Calculated properties

## clean Cu(111) surface, bis(ethylcyclopentadienyl)ruthenium adsorbed on a full inhibitor layer of HCOOH (bound by HCOOH → CHO2* + ½ H2; 6.7 per nm²), 1.48 nm² supercell, gas pressure 10 Pa
transition-state theory on rev-vdW-DF2//r²SCAN+rVV10 results
remark: not checked against measurements; with estimated vibrations
base-10 logarithm of the equilibrium fractional coverage of the intact adsorbate at 250 °C, without reactions: -7.1

## gas-phase reaction Pd(MeCp)(allyl) → Pd(MeCp) + allyl
a collision-limit estimate on ωB97M(2)//PBE0-D3(BJ) results
remark: not checked against measurements
upper limit of log10 k∞ (k∞ in s⁻¹) at 200 °C: -15.6
upper limit of log10 k∞ (k∞ in s⁻¹) at 300 °C: -9.3
upper limit of log10 k∞ (k∞ in s⁻¹) at 400 °C: -4.9